HISS gives a C dangling bond (backed by three Si, a C adatom on the hollow site) with added H near the interface of SiO2 on the polar faces of 4H-SiC (model 3) (0.4 Å into the amorphous SiO2 from interface 1, the Si face, (0001), of 4H-SiC against SiO2) (remark: one site in one model; one charge is only metastable; a lower structure may be missing; the same calculation in HSE06 missed its lab check) a Fermi level above the 4H-SiC VBM at which charge states 0 and -1 have equal formation energy of 3.93 eV.